{"formula": "missing oxygen atom with 2 added hydrogen atoms near the interface of o-HfO₂(100) on a-SiO₂", "case": "0.3 Å from interface 1, on the orthorhombic HfO₂ side", "xc": "HSE", "remark": "one site in one model; the passivant doesn't stay bonded at the defect; its depth differs with its charge", "net spin moment (charge state +4) [μB]": 0.00}
{"formula": "beta-Ga2O3", "sg": "C2/m", "case": "Se on O's site, on the O site with 3 Ga neighbours at a mean 1.91 Å, net spin 0 μB at charge +2 and 1 μB at charge +1", "xc": "HISS", "remark": "a lower electronic state was found; one charge is never the lowest (negative U); one vibration describes it poorly; from an extrapolated curve; such barriers missed their lab check, and real ones can be far lower", "classical capture barrier from the configuration-coordinate curves (electron capture at charge +2) [eV]": 0.02}
{"formula": "low-density a-InGaZnO₄ model with ρ = 5.24 g·cm⁻³", "case": "metal with a share of the trapped electrons at interstitial H (charge -1; with two electrons trapped on metals)", "xc": "HSE06 ΔSCF on r2SCAN geometries", "remark": "not checked against measurements; a learned potential made the glass; some sites may ionize in a larger cell; some sites aren't minima in HSE06; most sites include a lasting rearrangement of the glass; most sites are probably less stable than at charge +1", "scatter (1σ) of the core-level In 3d binding-energy shift (over 37 sites where that is In) [eV]": 0.43}
{"formula": "Ti(C₆H₆)₂(g) + 2 SiHCl₃(g) → TiSi(s) + 2 C₆H₆(g) + SiCl₄(g) + 2 HCl(g)", "xc": "ωB97M-V with measured sublimation enthalpies and rev-vdW-DF2's formation energy of the solid", "remark": "this method missed its lab check", "reaction enthalpy at 298 K [eV]": -0.85}
{"formula": "Ru", "sg": "P63/mmc", "case": "Mn-Mn pair (Mn on Ru's site), 96-site supercell, 3.78 Å apart, on lattice sites 3.79 Å apart, sharing 4 host neighbours, parallel moments", "xc": "r²SCAN", "remark": "not checked against measurements; the functionals find different magnetic states; this functional magnetizes the host in some of these cells, perhaps spuriously", "energy of another magnetic state above this one (with antiparallel moments) [eV]": 0.072}
{"formula": "GaP (F-43m) with Zn on 6.25% of the Ga sites (1.5×10²¹ cm⁻³)", "case": "periodic array of neutral dopants, at the undoped r2SCAN lattice, no spin-orbit coupling", "xc": "HSE06 on r2SCAN geometries", "remark": "not checked against measurements", "shift of the valence band edge on doping (aligned at the host's cores) [eV]": 0.149, "spectral weight kept by the valence band edge [%]": 97, "share of the valence band edge on Zn [%]": 2.9, "shift of the conduction band edge on doping (aligned at the host's cores) [eV]": 0.103, "spectral weight kept by the conduction band edge [%]": 99, "share of the conduction band edge on Zn [%]": 2.1}
{"formula": "ZrHfO₄", "sg": "Pc", "case": "Au_Hf, polar orthorhombic phase, Hf and Zr in alternate (001) planes, charge 0, spin 1/2, about C1 symmetry, nucleus: O with 2 Hf at 2.04 to 2.12 Å and 1 Zr at 2.16 Å, 2.52 Å from the atom with the most spin", "xc": "PBEsol on HSE06 geometries", "isotropic ¹⁷O hyperfine coupling a [MHz]": -8.07, "axial ¹⁷O hyperfine coupling b (A∥ = a + 2b) [MHz]": -10.7, "quadrupole coupling eQVzz/h of ¹⁷O [MHz]": 1.10, "net spin on the atom (in its Voronoi cell) [electrons]": 0.069}
{"formula": "wurtzite BeO", "sg": "P63mc", "case": "B on Be's site next to B on Be's site, in its lowest form at each charge", "xc": "r²SCAN", "remark": "not checked against measurements", "lowest principal value of the elastic dipole (positive if it expands the crystal) (charge -1, Fermi level at the valence band top) [eV]": -1.1, "middle principal value of the elastic dipole (positive if it expands the crystal) (charge -1, Fermi level at the valence band top) [eV]": 10.6, "highest principal value of the elastic dipole (positive if it expands the crystal) (charge -1, Fermi level at the valence band top) [eV]": 25.2}